Relaxed structures from a DFT study of C on Hf's site near the interface of amorphous HfO2 on amorphous SiO2

They can include metastable forms and reference structures, such as a clean host or a free molecule. Learned potentials proposed many of the starting structures, and made any amorphous part.

A periodic cell (CHf39O150Si35, charge -4), relaxed in HSE06:
225
Lattice="11 0 0 0 11 0 0 0 24.3671" pbc="T T T"
O 7.003 3.683 0.019
Si 8.05 2.459 0.211
Hf 7.88 7.356 0.17
C 5.398 10.172 0.298
O 1.094 3.425 0.482
O 0.822 9.041 0.459
O 4.259 10.071 0.769
Hf 4.09 7.634 0.95
O 7.233 1.355 1.092
O 9.351 2.925 1.068
O 6.061 8.022 1.131
Hf 10.636 4.726 1.179
O 8.639 5.827 1.486
O 8.846 8.568 1.485
Hf 7.392 10.143 1.532
Hf 0.224 10.672 1.47
O 2.064 0.437 1.627
O 4.352 1.331 1.775
Hf 2.662 2.421 1.849
O 9.239 0.108 1.941
O 0.657 5.988 2.334
O 3.005 8.851 2.421
O 3.365 6.506 2.517
O 4.418 3.55 2.716
Hf 3.692 10.695 2.824
Hf 5.831 2.015 2.853
O 5.873 10.877 2.854
O 0.168 1.385 3.003
Hf 9.266 1.898 3.027
O 7.473 3.177 3.019
O 0.227 9.145 2.96
O 9.857 4.219 3.228
Hf 7.961 5.084 3.245
O 1.573 3.566 3.283
Hf 1.67 7.682 3.399
Hf 9.391 8.394 3.419
O 7.573 9.273 3.452
O 6.06 5.7 3.684
Hf 4.098 5.191 3.791
O 2.859 1.276 3.901
O 8.15 0.68 4.272
Hf 0.443 4.988 4.319
O 8.341 6.802 4.427
O 10.833 7.058 4.412
O 2.215 5.963 4.73
O 4.375 9.975 4.744
O 5.592 1.518 4.818
Hf 1.234 1.977 4.77
Hf 6.424 10.264 4.786
O 9.964 2.368 5.107
O 2.078 8.652 5.178
O 9.555 9.146 5.35
O 0.307 0.254 5.502
O 4.001 3.909 5.453
O 7.612 4.513 5.49
O 6.104 8.335 5.52
O 4.5 6.392 5.599
Hf 6.562 6.411 5.649
O 1.317 3.812 5.79
Hf 9.232 0.347 5.951
O 10.207 5.253 6.06
Hf 4.006 8.439 6.104
Hf 9.8 7.257 6.192
Hf 4.442 2.133 6.321
Hf 9.046 3.6 6.478
O 2.463 1.58 6.56
Hf 2.745 5.093 6.637
O 7.323 10.636 6.601
Hf 0.934 9.834 6.704
O 8.394 1.795 7.109
O 8.038 6.799 7.121
O 0.375 7.914 7.271
O 2.795 9.658 7.395
O 4.891 0.435 7.474
O 3.173 6.943 7.549
O 9.914 10.266 7.596
O 5.903 2.771 7.651
O 5.045 8.686 7.9
O 3.394 3.593 8.001
Hf 6.809 0.872 8.139
O 0.039 2.929 8.065
O 1.243 5.447 8.095
O 5.779 5.677 8.161
O 1.016 0.189 8.411
Hf 1.8 2.026 8.404
O 8.826 4.182 8.44
Hf 1.663 7.363 8.837
Hf 7.763 5.911 8.945
Hf 4.001 10.274 8.943
Hf 5.091 3.909 9.236
Hf 10.822 4.524 9.229
Hf 4.873 7.295 9.302
O 9.724 6.357 9.42
O 3.331 1.194 9.523
Hf 10.28 10.597 9.515
O 8.419 0.983 9.585
O 6.108 10.365 9.556
O 3.185 8.444 9.718
O 0.427 8.838 9.74
O 6.911 7.482 9.838
O 3.772 5.729 9.974
O 5.942 2.097 10.104
O 6.903 4.477 10.182
O 1.394 3.51 10.322
Hf 7.98 2.74 10.523
O 1.065 6.24 10.565
O 9.061 9.182 10.58
O 10.997 0.891 10.819
O 9.822 3.572 10.883
Hf 7.074 9.289 10.911
O 3.998 3.567 11.037
Hf 10.376 7.583 10.958
O 5.154 8.279 11.327
O 3.91 10.526 11.298
Hf 4.234 1.602 11.372
Hf 2.571 4.987 11.411
Hf 0.287 2.506 11.807
O 9.014 6.574 12.109
Si 4.2 9.244 12.217
O 7.286 10.749 12.206
O 2.389 1.804 12.35
O 7.891 2.269 12.408
O 0.315 7.971 12.644
O 5.438 1.503 12.94
Si 6.988 1.081 13.045
O 0.958 4.25 12.976
O 3.452 5.824 13.007
O 2.946 8.629 13.046
O 7.271 8.174 13.071
Si 8.409 7.066 13.482
O 5.173 9.694 13.474
O 0.279 1.759 13.695
Si 1.82 1.35 13.813
O 1.972 10.787 14.045
Si 0.051 7.612 14.17
Si 6.138 8.631 14.182
O 9.58 4.104 14.317
Si 4.295 5.994 14.346
Si 0.181 4.522 14.389
O 7.72 5.905 14.37
O 5.325 7.262 14.418
O 9.465 7.846 14.45
Si 2.338 9.286 14.404
O 7.424 0.844 14.598
O 5.072 4.585 14.611
O 0.359 6.104 14.612
O 2.715 2.121 14.905
O 1.037 8.561 15.018
Si 8.403 4.732 15.249
O 6.984 9.344 15.376
O 3.42 9.293 15.609
O 3.417 6.233 15.708
O 7.193 3.796 15.835
O 0.679 3.861 15.78
Si 7.59 10.82 15.807
Si 5.569 3.9 15.991
O 4.869 2.461 16.292
Si 3.321 1.989 16.386
O 9.119 10.901 16.377
O 9.215 5.34 16.506
O 3.033 0.506 16.927
O 0.212 1.471 16.869
O 6.723 0.277 17.088
Si 0.826 2.972 17.107
Si 3.313 9.937 17.083
O 5.027 4.832 17.22
Si 4.143 6.201 17.158
O 2.427 2.916 17.373
O 5.219 7.389 17.369
Si 9.926 0.72 17.53
O 4.678 9.873 17.863
Si 8.899 5.782 18.02
O 7.521 6.556 17.99
O 2.288 9.061 17.968
O 9.072 1.918 18.247
O 3.032 6.464 18.292
Si 6.112 10.383 18.271
O 0.097 3.542 18.443
Si 6.373 7.517 18.5
O 6.959 9.027 18.525
O 10.048 6.734 18.59
O 10.353 10.725 18.722
O 8.683 4.448 18.892
Si 2.561 7.851 19.031
Si 9.646 3.183 19.103
O 5.959 0.253 19.592
O 1.204 7.514 19.749
O 5.86 7.039 19.947
Si 10.644 7.312 19.983
O 3.652 8.351 20.11
O 10 8.747 20.346
Si 9.909 10.349 20.253
O 8.36 10.735 20.485
O 9.678 2.913 20.699
Si 6.993 0.522 20.792
O 7.236 2.101 20.809
Si 4.75 7.57 21.025
O 10.379 6.232 21.142
O 10.79 0.19 21.29
Si 8.364 2.876 21.666
O 3.995 6.35 21.711
O 7.769 4.328 21.979
O 5.534 8.578 22.001
O 6.321 0.067 22.166
O 1.349 1.969 22.505
Si 0.675 0.477 22.648
O 5.145 4.233 22.586
O 2.475 4.411 22.649
O 0.83 7.698 22.608
O 1.739 10.24 22.632
Si 10.555 6.712 22.711
Si 3.877 5.225 22.891
Si 6.112 9.707 23.016
O 8.573 2.081 23.066
Si 6.62 4.621 23.109
O 9.228 7.466 23.128
Si 2.019 3.088 23.493
O 6.699 6.147 23.488
Si 1.63 8.829 23.47
O 10.725 5.483 23.742
O 3.096 8.254 23.726
O 7.511 9.336 23.765
O 10.847 0.452 24.008
O 3.284 2.559 24.291
O 4.011 5.857 24.352

A periodic cell (Hf40O150Si35), relaxed in r2SCAN:
225
Lattice="11 0 0 0 11 0 0 0 24.3671" pbc="T T T"
O 7.116 3.772 0.244
Si 7.957 2.39 0.332
O 1.085 3.33 0.43
Hf 2.905 10.454 0.446
O 1.98 8.094 0.555
Hf 4.219 7.674 0.783
Hf 10.361 10.209 0.915
O 1.111 0.276 1.086
O 6.905 1.374 1.095
O 9.293 2.811 1.209
Hf 10.434 4.719 1.335
O 8.681 8.742 1.255
O 3.598 1.11 1.392
O 5.925 8.271 1.472
Hf 6.94 10.005 1.52
O 8.832 5.992 1.725
O 8.985 0.174 1.909
Hf 1.812 2.031 2.028
O 3.169 9.363 2.12
O 0.686 5.896 2.25
O 3.44 6.734 2.478
O 0.074 8.974 2.471
O 4.368 3.57 2.567
Hf 5.61 2.068 2.721
O 5.515 10.857 2.906
Hf 1.674 7.715 3.03
O 0.12 1.511 3.095
Hf 9.17 1.885 3.143
O 7.336 3.081 3.104
O 1.493 3.549 3.34
O 9.817 4.178 3.288
Hf 9.253 8.317 3.344
Hf 7.875 5.046 3.362
O 7.505 9.256 3.408
Hf 4.051 5.203 3.7
O 6.013 5.665 3.742
Hf 3.578 10.502 3.695
O 2.524 1.143 3.849
Hf 0.436 5.1 4.336
O 10.922 7.198 4.306
O 8.105 0.636 4.363
O 8.346 6.782 4.427
O 2.614 8.823 4.549
O 2.214 6.041 4.614
O 5.378 1.668 4.687
Hf 6.547 10.23 4.885
Hf 1.082 2.059 5.017
O 9.954 2.342 5.211
O 9.412 9.182 5.213
O 3.893 3.929 5.34
O 4.566 10.244 5.362
O 7.669 4.527 5.505
O 6.083 8.271 5.479
O 4.466 6.344 5.634
O 0.291 0.223 5.697
O 1.27 3.93 5.811
Hf 6.532 6.337 5.797
O 10.195 5.366 6.008
Hf 9.184 0.365 6.066
Hf 9.837 7.375 6.143
Hf 4.058 8.39 6.18
Hf 4.452 2.256 6.362
O 2.428 1.674 6.604
Hf 9.118 3.654 6.607
Hf 2.765 5.189 6.597
O 7.279 10.671 6.694
O 8.093 6.919 7.101
O 0.461 8.052 7.119
O 8.355 1.867 7.151
Hf 0.794 10.095 7.227
O 2.736 9.724 7.419
O 3.161 7.034 7.512
O 4.867 0.612 7.587
O 5.93 2.93 7.601
O 9.771 10.322 7.745
O 3.423 3.704 7.95
O 5.059 8.771 7.92
O 0.001 3.097 7.985
O 5.868 5.82 8.028
O 1.258 5.531 8.052
Hf 6.755 1.015 8.248
Hf 1.821 2.26 8.498
O 8.805 4.277 8.514
O 0.837 0.505 8.668
Hf 1.652 7.449 8.8
Hf 7.815 6.088 8.948
Hf 4.012 10.351 8.983
Hf 5.124 4.031 9.244
Hf 10.832 4.658 9.259
O 9.8 6.509 9.32
Hf 4.888 7.383 9.354
O 3.284 1.267 9.533
O 8.44 1.155 9.639
O 0.415 8.98 9.574
O 6.084 10.465 9.603
O 3.173 8.486 9.707
Hf 10.072 10.821 9.728
O 6.925 7.608 9.832
O 3.832 5.766 9.911
O 5.971 2.222 10.042
O 6.872 4.67 10.185
O 1.391 3.536 10.272
O 1.092 6.307 10.524
Hf 7.991 2.96 10.551
O 9.053 9.268 10.646
O 9.862 3.7 10.905
Hf 10.439 7.72 10.93
O 3.995 3.632 11.006
Hf 7.047 9.362 10.994
O 10.842 0.891 11.148
O 5.112 8.333 11.312
O 3.875 10.58 11.303
Hf 4.188 1.669 11.4
Hf 2.591 5.059 11.418
Hf 0.284 2.6 11.91
O 9.102 6.613 11.987
O 7.371 10.924 12.109
Si 4.192 9.31 12.248
O 2.387 1.887 12.38
O 7.844 2.484 12.412
O 0.396 8.09 12.589
O 5.441 1.565 12.9
O 3.492 5.927 12.933
O 7.298 8.166 12.925
Si 7.014 1.212 12.999
O 1.048 4.351 12.959
O 3.003 8.705 13.162
Si 8.473 7.087 13.371
O 5.285 9.748 13.407
O 0.33 1.895 13.79
Si 1.866 1.444 13.888
Si 0.104 7.723 14.125
Si 6.211 8.626 14.101
O 2.061 10.884 14.106
O 9.659 4.173 14.241
O 7.775 5.933 14.258
Si 4.311 6.046 14.305
O 9.499 7.911 14.327
Si 0.248 4.628 14.389
O 5.374 7.288 14.361
O 7.504 0.905 14.503
Si 2.395 9.383 14.522
O 5.039 4.612 14.559
O 0.42 6.214 14.559
O 2.772 2.226 14.954
O 1.038 8.676 15.03
Si 8.431 4.751 15.161
O 7.157 9.292 15.219
O 3.413 6.327 15.643
O 7.2 3.832 15.729
Si 7.59 10.817 15.665
O 0.722 4.005 15.804
O 3.448 9.364 15.759
Si 5.58 3.966 15.953
O 9.059 10.934 16.346
O 4.884 2.552 16.36
Si 3.338 2.07 16.459
O 9.216 5.319 16.459
O 6.461 0.167 16.743
O 0.18 1.581 16.765
O 3.038 0.581 16.998
Si 0.811 3.061 17.106
O 5.083 4.971 17.148
Si 4.148 6.308 17.094
Si 3.317 10.017 17.246
O 5.192 7.54 17.297
Si 9.942 0.758 17.424
O 2.404 2.988 17.424
O 7.52 6.609 17.883
Si 8.848 5.747 17.966
O 2.274 9.11 18.105
Si 6.136 10.463 18.141
O 9.057 1.877 18.227
O 4.61 10.016 18.184
O 3.045 6.513 18.255
Si 6.381 7.587 18.402
O 6.977 9.1 18.446
O 0.038 3.557 18.463
O 10.491 10.691 18.514
O 10.029 6.652 18.574
O 8.602 4.426 18.871
Si 9.576 3.158 19.089
Si 2.548 7.832 19.086
O 6.459 0.587 19.215
O 5.868 7.035 19.831
O 1.192 7.406 19.814
Si 10.607 7.273 19.932
Si 10.14 10.329 20.048
O 10.007 8.733 20.242
O 3.606 8.233 20.251
O 8.773 0.031 20.491
Si 7.219 0.447 20.611
O 9.57 2.814 20.69
Si 4.754 7.338 20.98
O 0.335 10.933 20.981
O 7.12 1.952 21.183
O 10.258 6.242 21.159
O 6.486 10.279 21.411
O 3.976 5.999 21.493
Si 8.354 2.792 21.787
O 7.989 4.323 22.149
O 5.533 8.055 22.198
O 0.564 4.213 22.344
Si 0.592 0.183 22.546
Si 0.077 5.752 22.452
O 8.116 8.37 22.627
Si 6.699 9.163 22.562
O 5.479 4.307 22.696
O 1.235 6.903 22.68
O 1.442 1.602 22.775
Si 4.063 5.059 22.824
O 2.993 3.82 22.933
O 1.555 9.836 23.053
O 8.581 2.064 23.233
Si 1.528 3.205 23.198
Si 6.899 4.718 23.303
O 10.311 0.09 23.471
Si 1.109 8.245 23.592
O 10.142 5.741 23.823
O 7.107 6.203 23.812
O 6.707 10.004 23.938
O 10.566 8.432 24
O 4.13 9.292 23.965
O 4.038 5.994 24.119
Hf 8.703 7.313 24.179

A periodic cell (CHf79O300Si70, charge +2), relaxed in HSE06:
450
Lattice="11 11 0 -11 11 0 0 0 24.3671" pbc="T T T"
Hf -2.647 18.156 0.001
O -4.097 14.562 0.118
O 7.163 14.736 0.077
Hf -2.949 7.346 0.192
Si -3.075 13.3 0.185
Si 8.1 13.427 0.205
O 0.563 19.513 0.247
Hf -7.793 10.698 0.272
O 1.177 3.255 0.494
O 0.8 8.73 0.482
O 1.128 14.318 0.521
Hf 4.221 7.406 0.605
O 6.236 8.327 0.73
C 3.08 10.503 0.749
Hf -6.655 7.609 0.912
O -4.04 12.183 0.927
O 7.14 12.323 0.979
O -1.61 2.824 1.13
Hf -0.404 4.664 1.118
O 1.914 11.069 1.117
O -1.779 13.824 1.051
Hf -0.217 21.179 1.099
O -9.544 11.232 1.247
O -2.11 19.755 1.187
O -4.747 7.993 1.27
Hf -0.224 10.349 1.252
Hf -0.589 15.692 1.259
O -1.938 8.736 1.411
Hf -3.779 10.036 1.501
O -2.278 5.85 1.555
O 3.465 9.544 1.639
Hf 7.404 10.304 1.639
O -2.291 16.943 1.732
O -7.708 9.257 1.902
O -2.049 11.112 1.921
O -7.098 11.83 1.877
O 9.238 11.177 1.987
O 3.876 12.331 2.126
Hf 1.955 12.994 2.065
Hf -8.744 13.206 2.07
O 0.614 5.992 2.208
O 3.419 6.792 2.304
O 0.671 16.779 2.253
O 0.109 12.197 2.442
O -6.726 14.303 2.412
O 3.466 17.747 2.5
O 4.62 14.794 2.568
Hf -5.336 12.884 2.675
Hf 5.662 13.138 2.744
O 0.146 19.948 2.771
O -5.237 10.728 2.913
O 5.841 10.861 2.875
O 0.229 9.195 2.959
Hf -1.765 12.814 3.046
O -3.594 13.918 2.999
O 0.353 1.876 3.073
Hf -1.677 1.971 3.138
O 1.974 3.927 3.132
Hf 1.62 7.697 3.139
O 7.506 14.072 3.079
O 7.525 9.1 3.249
O -1.169 15.093 3.16
O -1.099 4.178 3.25
Hf -3.031 5.041 3.334
O -3.451 9.144 3.343
Hf 1.665 18.607 3.259
Hf -1.701 19.167 3.343
Hf -1.622 8.36 3.445
Hf -3.2 15.889 3.386
Hf -7.349 10.465 3.519
Hf 3.745 10.615 3.484
O 1.415 14.286 3.463
Hf 3.847 4.991 3.55
O -5.08 16.46 3.59
O -4.869 5.748 3.789
Hf 4.178 16.264 3.771
O 2.287 11.86 3.947
O -8.445 12.089 3.937
Hf 0.472 5.07 4.244
O 2.867 8.827 4.271
O -2.796 11.57 4.34
O 8.203 11.56 4.286
Hf 0.42 15.935 4.335
O -0.104 18.042 4.344
O -2.518 6.747 4.431
O -0.008 7.164 4.38
O -2.699 17.659 4.393
O -8.33 8.79 4.505
O 2.243 6.088 4.565
O -5.625 12.64 4.625
O 5.295 12.74 4.64
O 2.197 16.973 4.584
Hf -4.376 10.137 4.848
Hf 6.661 10.096 4.842
Hf 1.093 1.904 5.074
O -0.935 13.293 5.073
O -1.031 2.27 5.204
O -6.374 10.182 5.218
O 4.691 10.235 5.191
Hf 1.173 12.957 5.183
O -1.694 20.032 5.196
O -1.631 9.145 5.338
O -7.058 14.924 5.278
O 3.925 14.955 5.349
O 6.129 8.193 5.422
O -3.29 4.51 5.511
O -4.845 8.239 5.519
O -3.357 15.413 5.451
O 1.327 3.854 5.642
O 4.474 6.336 5.6
O -10.721 11.126 5.717
O 4.502 17.362 5.652
Hf -4.409 6.307 5.822
O 0.302 11.183 5.841
O 1.322 14.91 5.849
Hf -4.504 17.246 5.752
O -0.733 5.302 5.987
O -0.823 16.262 5.969
Hf 4.087 8.405 6.084
Hf -1.786 11.279 6.077
Hf 9.172 11.358 6.067
Hf -1.132 7.281 6.199
Hf -6.89 8.416 6.191
Hf -1.19 18.272 6.164
Hf -6.536 13.214 6.326
Hf 4.491 13.286 6.393
Hf 2.791 5.185 6.547
Hf -1.842 3.639 6.608
O 7.291 10.674 6.648
O -8.546 12.647 6.639
Hf -1.869 14.575 6.587
Hf 2.775 16.181 6.62
O -3.72 10.667 6.678
O 2.49 12.688 6.692
O -2.875 6.855 7.133
O 0.485 8.017 7.141
O -2.594 12.812 7.125
O -2.946 17.818 7.067
O 0.429 19.009 7.111
O 8.374 12.852 7.15
O 2.762 9.757 7.314
Hf 0.773 21.038 7.301
O 3.138 7.047 7.42
O -8.262 9.721 7.396
Hf 0.79 10.045 7.387
O -6.12 11.577 7.545
O 4.916 11.603 7.532
O 3.135 18.044 7.477
O -5.066 13.884 7.576
O 5.957 13.932 7.629
O 5.069 8.757 7.847
O -1.246 10.332 7.824
O 9.752 10.328 7.756
O 0.03 3.089 7.938
O 3.447 3.7 7.89
O -5.933 8.764 7.932
O 1.29 5.482 8.014
O 0.005 14.06 7.963
O 3.456 14.725 7.965
O -5.15 16.785 8.031
O -5.116 5.813 8.088
O 1.255 16.51 8.053
Hf -4.234 11.984 8.222
Hf 6.777 12.015 8.248
O -2.185 15.286 8.432
Hf 1.835 2.251 8.51
O -2.162 4.297 8.479
Hf 1.834 13.27 8.576
O -10.167 11.504 8.691
Hf 1.687 7.381 8.794
O 0.858 11.512 8.775
Hf 1.662 18.419 8.809
Hf 4.043 10.346 8.912
Hf -3.199 17.058 8.95
Hf -3.174 6.065 9.008
Hf -6.979 10.348 8.974
Hf -0.16 4.639 9.242
Hf -5.885 15.015 9.215
Hf -0.192 15.638 9.233
O -1.171 6.5 9.295
Hf 4.903 7.384 9.305
Hf 5.136 15.033 9.278
O -1.208 17.495 9.288
Hf -6.093 7.385 9.38
O 0.444 8.954 9.544
O -7.69 12.27 9.511
O 3.338 12.272 9.494
O 0.409 19.964 9.535
O 3.194 8.498 9.626
O -4.903 10.468 9.603
O 6.105 10.451 9.572
O -7.82 8.485 9.691
Hf 10.057 10.845 9.743
O -2.588 12.171 9.652
O 8.426 12.155 9.662
O -4.064 7.621 9.845
O 6.926 7.617 9.792
Hf -0.962 10.874 9.781
O 3.804 5.792 9.884
O 3.839 16.784 9.947
O -5.045 13.224 10.042
O 5.971 13.218 10.061
O -4.098 4.64 10.219
O -4.125 15.643 10.164
O 1.382 3.526 10.258
O 1.358 14.54 10.278
O 1.087 6.269 10.498
O 1.082 17.296 10.515
Hf -3.066 13.925 10.625
Hf 7.959 13.911 10.649
O -1.939 9.301 10.668
O 9.05 9.292 10.651
O -1.161 3.684 10.884
Hf -0.58 7.721 10.895
O -1.189 14.71 10.878
Hf -0.599 18.708 10.903
Hf -3.954 9.374 11.022
Hf 7.039 9.364 11.003
O -7.017 14.642 10.971
O 3.969 14.632 11.004
O -0.189 0.9 11.17
O 3.889 10.578 11.243
O -0.231 11.932 11.219
O 5.113 8.335 11.27
O -5.884 8.354 11.309
O -7.116 10.59 11.275
Hf 2.597 5.07 11.428
Hf -6.823 12.677 11.396
Hf 4.152 12.659 11.4
Hf 2.593 16.078 11.462
Hf 0.279 2.617 11.905
O -2.02 6.682 11.898
Hf 0.238 13.649 11.934
O -2.021 17.671 11.906
Si -6.833 9.317 12.229
Si 4.169 9.302 12.191
O -3.663 10.914 12.179
O 7.314 10.9 12.178
O 2.335 12.898 12.345
O -8.637 12.899 12.351
O 7.812 13.43 12.501
O -3.185 13.455 12.483
O 0.355 7.963 12.57
O 0.333 18.969 12.582
O 1.022 4.37 12.95
O 3.51 5.913 12.946
O -5.594 12.569 12.905
O 5.383 12.563 12.901
O -3.755 8.217 12.992
O 7.253 8.217 12.984
O 2.919 8.71 13.018
O 1.04 15.376 12.973
O 3.494 16.919 12.991
O -8.076 8.706 13.054
Si -4.035 12.195 13.077
Si 6.938 12.179 13.08
Si -2.602 7.08 13.329
Si -2.607 18.073 13.332
O -5.794 9.746 13.429
O 5.205 9.731 13.395
O 0.323 1.939 13.786
O 0.312 12.955 13.809
Si -9.158 12.438 13.858
Si 1.829 12.447 13.858
O -9.043 10.867 14.001
O 1.951 10.875 13.989
Si 0.05 7.661 14.116
Si 6.147 8.665 14.15
Si 0.042 18.656 14.128
O -3.275 5.877 14.161
Si -4.849 8.668 14.167
O -1.346 15.175 14.229
O -3.285 16.866 14.151
O -1.355 4.172 14.277
Si 4.324 6.031 14.326
O -1.551 7.847 14.297
O -1.561 18.824 14.318
Si 0.237 4.603 14.404
O -5.654 7.309 14.432
O 5.356 7.297 14.4
Si -8.708 9.37 14.409
Si 2.3 9.375 14.378
Si 0.242 15.601 14.422
Si 4.306 17.047 14.374
O 0.407 6.185 14.606
O -3.633 11.914 14.61
O 7.285 11.908 14.63
O -5.942 15.599 14.558
O 5.041 15.617 14.608
O 0.416 17.183 14.626
O 0.97 8.678 14.95
O -8.2 13.156 14.912
O 2.783 13.176 14.912
O 0.951 19.68 14.965
Si -2.598 15.752 15.113
Si -2.602 4.776 15.152
O -3.974 9.374 15.322
O 7.011 9.37 15.319
O -7.644 9.336 15.621
O 3.385 9.35 15.571
O 3.429 6.274 15.667
O -3.791 14.813 15.712
O 3.417 17.295 15.722
O -3.806 3.848 15.759
O 0.745 3.958 15.79
Si 7.609 10.842 15.775
Si -3.39 10.851 15.778
O 0.694 14.938 15.819
Si -5.41 14.91 15.932
Si 5.573 14.928 15.981
O 9.185 10.972 16.151
O -1.843 10.942 16.262
O -6.063 13.462 16.276
O 4.909 13.476 16.311
O -1.864 5.459 16.413
Si -7.612 13.009 16.407
Si 3.354 13.024 16.415
O -1.854 16.412 16.385
O 0.3 1.515 16.76
O 0.238 12.499 16.849
O 3.03 11.54 16.937
O -7.935 11.537 16.963
Si 0.9 3.011 17.081
Si 4.133 6.196 17.128
Si -7.696 9.959 17.11
Si 3.31 9.969 17.062
O -4.231 11.255 17.086
Si 0.844 13.998 17.121
O 6.87 11.196 17.16
O -5.95 15.848 17.159
O 5.011 15.85 17.212
Si 4.114 17.209 17.188
Si 9.998 11.733 17.333
O 2.495 2.962 17.366
O 5.206 7.379 17.407
O 2.444 13.953 17.387
O -5.819 7.389 17.466
Si -1.048 11.707 17.453
O -6.307 9.851 17.844
O 4.709 9.89 17.782
Si -2.126 16.728 17.932
Si -2.136 5.773 17.965
O -8.703 9.084 18.032
O 2.311 9.072 17.961
O -3.44 17.595 18.043
O -1.857 1.877 18.13
O -3.538 6.492 18.093
O 2.992 6.441 18.245
Si -4.877 10.369 18.247
O -1.918 12.853 18.236
Si 6.118 10.354 18.291
O 2.981 17.464 18.322
O 0.155 3.51 18.438
O 10.398 10.62 18.445
O -0.989 6.748 18.513
Si 6.346 7.465 18.545
O 0.083 14.529 18.463
O -0.881 17.553 18.526
Si -4.64 7.515 18.563
O -4.036 9.018 18.561
O -0.676 10.636 18.604
O 6.879 8.983 18.703
O -2.269 4.402 18.8
O -2.376 15.38 18.773
Si -1.32 3.133 19.013
Si 2.516 7.824 18.98
Si -1.388 14.147 19.056
Si 2.523 18.846 19.064
O -5.058 11.278 19.547
O 5.941 11.258 19.603
O 1.154 7.52 19.718
O 1.142 18.547 19.811
Si -0.413 7.311 19.903
Si 9.916 10.259 19.938
Si -0.425 18.274 19.876
O 5.818 6.888 19.972
O -5.129 7.099 20.052
O 3.607 8.243 20.121
Si -1.12 10.33 20.135
O -1.19 19.664 20.123
O -7.432 8.287 20.233
O -1.052 8.733 20.343
O 8.475 10.881 20.254
O -2.633 10.806 20.452
O -1.363 2.781 20.609
Si 7.054 11.443 20.733
Si -4.031 11.536 20.74
O -1.404 13.928 20.677
O -3.871 13.132 20.87
Si 4.63 7.342 20.974
O 7.149 13.004 21.047
O -0.023 21.881 20.985
O -0.705 6.202 21.054
Si -6.295 7.506 21.087
O -0.179 11.198 21.121
O -0.755 17.303 21.155
O 3.82 6.097 21.601
Si -2.595 2.812 21.659
Si -2.684 13.866 21.668
O 3.986 17.21 21.731
O -3.077 4.31 21.988
O 6.62 10.59 22.046
O -4.712 10.967 22.085
O 5.363 8.205 22.17
O -5.63 8.472 22.229
O -3.153 15.345 22.152
Si -10.584 11.191 22.489
Si 0.015 16.983 22.518
O 0.985 1.715 22.576
Si -0.455 6.54 22.62
O 0.947 7.345 22.611
Si 6.585 9.127 22.649
O 1.53 10.007 22.595
Si 0.551 11.312 22.557
O -5.748 15.186 22.556
O 0.406 15.42 22.64
O 1.21 18.097 22.615
O 2.59 3.916 22.657
Si 3.839 4.955 22.749
O 1.267 12.813 22.66
O 5.353 15.206 22.655
O 7.965 8.352 22.819
O -9.335 10.083 22.816
O 2.868 14.977 22.932
Si 4.04 16.1 22.921
Si -4.924 9.696 23.021
Si -4.181 4.643 23.127
O -2.501 13.012 23.055
O 8.688 13.076 23.097
O -1.613 7.483 23.175
Si 1.445 14.307 23.244
Si -4.347 15.569 23.241
Si 1.532 8.605 23.421
Si 1.578 19.474 23.398
Si 1.92 2.688 23.48
O -4.147 6.175 23.522
O -0.402 5.263 23.637
O 10.342 10.851 23.619
O 3.073 8.195 23.714
O -3.56 9.325 23.821
O -0.418 11.168 23.829
O -7.89 8.526 23.887
O -4.225 17.046 23.872
O -0.967 17.076 23.866
O -7.958 12.717 24.134
O 3.938 5.641 24.21
O 3.707 10.828 24.163
O 6.236 9.552 24.309
O -5.858 10.148 24.292
O 4.08 16.92 24.307
